Q: What does PET-OMat-S (machine-learned potential) give for Ag8In (space group I4/mmm, No. 139)?
A: The isotropic shear modulus μ (Hill approximation) is 21.33 GPa, the polycrystalline Young's modulus (Hill) is 59.08 GPa, the C11 is 122.8 GPa, the C12 is 55.99 GPa, the C13 is 78.51 GPa and the C33 is 100.4 GPa.

Q: What does PET-OMAD-S (machine-learned potential) give for Cd3MgS3Te (space group R3m, No. 160)?
A: The isotropic shear modulus μ (Hill approximation) is 16.12 GPa, the polycrystalline Young's modulus (Hill) is 43.85 GPa, the C11 is 77.17 GPa, the C12 is 41.23 GPa, the C13 is 37.43 GPa and the C33 is 84.34 GPa.

Task: estimate the SevenNet-0 (machine-learned potential) result for Rb2NaNbSe4 (space group I-42m, No. 121).
Answer: isotropic shear modulus μ (Hill approximation) 4.03 GPa, polycrystalline Young's modulus (Hill) 11.03 GPa, C11 27.35 GPa, C12 7.14 GPa, C13 6.87 GPa and C33 29.26 GPa

Task: estimate the HSE06+D3(BJ) result for SrCaBi4O8 (space group Cm, No. 8).
Answer: isotropic shear modulus μ (Hill approximation) 23.52 GPa, polycrystalline Young's modulus (Hill) 58.08 GPa, maximum zone-centre vibrational frequency of the computational cell 706.9 cm^-1, ΔE_mix vs. C2/m SrBi2O4 and C2/m CaBi2O4 2.821 meV atom⁻¹ and VRH Poisson's ratio 0.235

Q: What does PET-OMAD-S (machine-learned potential) give for Al2S2Te (space group I4_1md, No. 109)?
A: The isotropic shear modulus μ (Hill approximation) is 21.14 GPa, the polycrystalline Young's modulus (Hill) is 51.25 GPa, the C11 is 74.25 GPa, the C12 is 7.29 GPa, the C13 is 14.82 GPa and the C33 is 47.70 GPa.

Task: estimate the PET-MAD-S 1.6 (machine-learned potential) result for RbY2TlSe4 (space group P-6m2, No. 187).
Answer: isotropic shear modulus μ (Hill approximation) 23.83 GPa, polycrystalline Young's modulus (Hill) 59.25 GPa, C11 73.76 GPa, C12 22.04 GPa, C13 21.66 GPa and C33 67.77 GPa

Q: What does PET-OMat-S (machine-learned potential) give for Ca2Fe2Ge2C (space group C2/m, No. 12)?
A: The isotropic shear modulus μ (Hill approximation) is 48.75 GPa, the polycrystalline Young's modulus (Hill) is 119.6 GPa, the VRH Poisson's ratio is 0.227, the polycrystalline longitudinal sound velocity is 5.314 km s⁻¹, the aggregate shear-wave velocity VS is 3.157 km s⁻¹ and the ΘD (elastic) is 405.3 K.

Q: What does EAM (force field) give for Fe2NiPd (space group Cmmm)?
A: The isotropic shear modulus μ (Hill approximation) is 47.46 GPa, the polycrystalline Young's modulus (Hill) is 128.7 GPa, the VRH Poisson's ratio is 0.356, the polycrystalline longitudinal sound velocity is 4.801 km s⁻¹, the aggregate shear-wave velocity VS is 2.273 km s⁻¹ and the ΘD (elastic) is 328.0 K.

Q: What does PBEsol give for PtHgF6 (space group R-3, No. 148)?
A: The isotropic shear modulus μ (Hill approximation) is 10.74 GPa, the polycrystalline Young's modulus (Hill) is 28.62 GPa, the C11 is 38.80 GPa, the C12 is 15.34 GPa and the C13 is 27.36 GPa.

Q: What does vdW-DF2 give for MnSiO3 (space group R-3, No. 148)?
A: The isotropic shear modulus μ (Hill approximation) is 44.23 GPa, the polycrystalline Young's modulus (Hill) is 121.7 GPa, the maximum local spin moment is 4.378 μB and the VRH Poisson's ratio is 0.376.

Task: estimate the PBEsol result for ZnSiO3 (space group Amm2, No. 38).
Answer: isotropic shear modulus μ (Hill approximation) 43.79 GPa, polycrystalline Young's modulus (Hill) 115.9 GPa, VRH Poisson's ratio 0.323, polycrystalline longitudinal sound velocity 6.810 km s⁻¹ and aggregate shear-wave velocity VS 3.482 km s⁻¹

Task: estimate the PET-OMAD-S (machine-learned potential) result for Li3ClIBr (space group Cc, No. 9).
Answer: isotropic shear modulus μ (Hill approximation) 5.96 GPa, polycrystalline Young's modulus (Hill) 16.25 GPa, maximum zone-centre vibrational frequency of the computational cell 364.2 cm^-1, ΔE_mix vs. Imm2 Li3ClI2 and Imm2 Li3ClBr2 2.431 meV atom⁻¹, VRH Poisson's ratio 0.363 and polycrystalline longitudinal sound velocity 3.089 km s⁻¹

Q: What does PET-MAD-S 1.6+D3(BJ) (machine-learned potential) give for Cs2PtF4Cl2 (space group I4/mmm)?
A: The isotropic shear modulus μ (Hill approximation) is 10.73 GPa, the polycrystalline Young's modulus (Hill) is 27.13 GPa, the C11 is 47.69 GPa, the C12 is 11.88 GPa, the C13 is 7.85 GPa and the C33 is 28.69 GPa.

Q: What does PET-OMAD-S (machine-learned potential) give for CaYIr3Rh (space group R3m, No. 160)?
A: The isotropic shear modulus μ (Hill approximation) is 73.35 GPa, the polycrystalline Young's modulus (Hill) is 193.1 GPa, the maximum zone-centre vibrational frequency of the computational cell is 236.8 cm^-1, the ΔE_mix vs. F-43m CaYIr4 and F-43m CaYRh4 is -1.902 meV atom⁻¹, the VRH Poisson's ratio is 0.316 and the polycrystalline longitudinal sound velocity is 4.603 km s⁻¹.

Task: estimate the PET-OMAD-S (machine-learned potential) result for SrCu2Si2 (space group Fmmm, No. 69).
Answer: isotropic shear modulus μ (Hill approximation) 59.19 GPa, polycrystalline Young's modulus (Hill) 144.4 GPa, C11 170.0 GPa, C12 31.22 GPa, C13 52.36 GPa and C33 162.3 GPa

Task: estimate the SevenNet-l3i5 (machine-learned potential) result for MgGe4Se5 (space group C2/m, No. 12).
Answer: isotropic shear modulus μ (Hill approximation) 31.52 GPa, polycrystalline Young's modulus (Hill) 79.36 GPa, VRH Poisson's ratio 0.259, polycrystalline longitudinal sound velocity 4.326 km s⁻¹, aggregate shear-wave velocity VS 2.467 km s⁻¹ and ΘD (elastic) 288.0 K

Task: estimate the LDA result for Rb2SrCdAs2 (space group P-4m2).
Answer: isotropic shear modulus μ (Hill approximation) 11.84 GPa, polycrystalline Young's modulus (Hill) 31.07 GPa, C11 52.25 GPa, C12 17.10 GPa and C13 16.81 GPa

Task: estimate the MACE-MPA-0 (machine-learned potential) result for Cs2PdO2 (space group Cmc2_1, No. 36).
Answer: isotropic shear modulus μ (Hill approximation) 13.19 GPa, polycrystalline Young's modulus (Hill) 36.32 GPa, VRH Poisson's ratio 0.377, polycrystalline longitudinal sound velocity 3.324 km s⁻¹, aggregate shear-wave velocity VS 1.476 km s⁻¹ and ΘD (elastic) 176.5 K

Q: What does PET-OMAD-S (machine-learned potential) give for Ga3PAsBi (space group Imm2, No. 44)?
A: The isotropic shear modulus μ (Hill approximation) is 28.09 GPa, the polycrystalline Young's modulus (Hill) is 72.40 GPa, the VRH Poisson's ratio is 0.289, the polycrystalline longitudinal sound velocity is 3.990 km s⁻¹, the aggregate shear-wave velocity VS is 2.175 km s⁻¹ and the ΘD (elastic) is 248.9 K.

Task: estimate the r2SCAN result for Ca2MoSeO8 (space group I-4, No. 82).
Answer: isotropic shear modulus μ (Hill approximation) 43.23 GPa, polycrystalline Young's modulus (Hill) 111.6 GPa, maximum zone-centre vibrational frequency of the computational cell 895.4 cm^-1, ΔE_mix vs. I41/a CaMoO4 and I41/a CaSeO4 -2.557 meV atom⁻¹, VRH Poisson's ratio 0.290 and polycrystalline longitudinal sound velocity 5.930 km s⁻¹

Q: What does MACE-MPA-0 (machine-learned potential) give for CaOsPtSi2 (space group I-4m2, No. 119)?
A: The isotropic shear modulus μ (Hill approximation) is 60.86 GPa, the polycrystalline Young's modulus (Hill) is 159.1 GPa, the C11 is 233.2 GPa, the C12 is 95.78 GPa, the C13 is 95.60 GPa and the C33 is 198.7 GPa.

Q: What does HSE06 give for ZnSc2In (space group Cmcm)?
A: The isotropic shear modulus μ (Hill approximation) is 40.36 GPa, the polycrystalline Young's modulus (Hill) is 102.8 GPa, the VRH Poisson's ratio is 0.273, the polycrystalline longitudinal sound velocity is 4.883 km s⁻¹, the aggregate shear-wave velocity VS is 2.728 km s⁻¹ and the ΘD (elastic) is 329.4 K.

Task: estimate the MACE-MPA-0+D3(BJ) (machine-learned potential) result for Ba2SbNbO6 (space group C2/m).
Answer: isotropic shear modulus μ (Hill approximation) 37.19 GPa, polycrystalline Young's modulus (Hill) 101.6 GPa, VRH Poisson's ratio 0.366, polycrystalline longitudinal sound velocity 5.324 km s⁻¹, aggregate shear-wave velocity VS 2.444 km s⁻¹ and ΘD (elastic) 328.1 K

Task: estimate the PET-OMAD-S (machine-learned potential) result for GaSiP (space group R3m).
Answer: isotropic shear modulus μ (Hill approximation) 46.66 GPa, polycrystalline Young's modulus (Hill) 117.1 GPa, C11 144.9 GPa, C12 51.63 GPa, C13 39.63 GPa and C33 166.4 GPa

Task: estimate the PBEsol result for KGaGe (space group P6_3/mmc, No. 194).
Answer: isotropic shear modulus μ (Hill approximation) 23.96 GPa, polycrystalline Young's modulus (Hill) 57.70 GPa, C11 109.0 GPa, C12 27.43 GPa and C13 4.55 GPa

Q: What does PET-MAD-S 1.6 (machine-learned potential) give for Mg2KGaS4 (space group I-42m, No. 121)?
A: The isotropic shear modulus μ (Hill approximation) is 16.59 GPa, the polycrystalline Young's modulus (Hill) is 43.98 GPa, the C11 is 99.10 GPa, the C12 is 41.97 GPa, the C13 is 36.52 GPa and the C33 is 33.13 GPa.

Task: estimate the BEEF-vdW result for In4GaPAs4 (space group Imm2, No. 44).
Answer: isotropic shear modulus μ (Hill approximation) 27.16 GPa, polycrystalline Young's modulus (Hill) 68.84 GPa, VRH Poisson's ratio 0.267, HV (empirical estimate) 4.101 GPa, polycrystalline longitudinal sound velocity 4.113 km s⁻¹ and aggregate shear-wave velocity VS 2.318 km s⁻¹

Q: What does PET-OMat-S (machine-learned potential) give for LaPd2Al (space group R-3m)?
A: The isotropic shear modulus μ (Hill approximation) is 27.14 GPa, the polycrystalline Young's modulus (Hill) is 73.25 GPa, the C11 is 135.1 GPa, the C12 is 65.47 GPa, the C13 is 61.89 GPa and the C33 is 95.28 GPa.

Task: estimate the PET-OMat-S (machine-learned potential) result for Nb2VAlN2 (space group Imm2, No. 44).
Answer: isotropic shear modulus μ (Hill approximation) 86.16 GPa, polycrystalline Young's modulus (Hill) 225.6 GPa, VRH Poisson's ratio 0.309, polycrystalline longitudinal sound velocity 7.002 km s⁻¹, aggregate shear-wave velocity VS 3.680 km s⁻¹ and ΘD (elastic) 525.3 K

Q: What does SevenNet-l3i5+D3(BJ) (machine-learned potential) give for MgV2O2F8 (space group C2/m, No. 12)?
A: The isotropic shear modulus μ (Hill approximation) is 10.98 GPa, the polycrystalline Young's modulus (Hill) is 28.54 GPa and the VRH Poisson's ratio is 0.300.

Task: estimate the PET-OMat-S (machine-learned potential) result for Y3HfCu2 (space group P4/mmm, No. 123).
Answer: isotropic shear modulus μ (Hill approximation) 33.22 GPa, polycrystalline Young's modulus (Hill) 85.54 GPa, C11 104.8 GPa, C12 45.58 GPa, C13 50.57 GPa and C33 100.5 GPa

Q: What does PET-OMat-S (machine-learned potential) give for WVC2 (space group Amm2, No. 38)?
A: The isotropic shear modulus μ (Hill approximation) is 203.2 GPa, the polycrystalline Young's modulus (Hill) is 506.5 GPa, the VRH Poisson's ratio is 0.246, the polycrystalline longitudinal sound velocity is 7.462 km s⁻¹, the aggregate shear-wave velocity VS is 4.330 km s⁻¹ and the ΘD (elastic) is 665.9 K.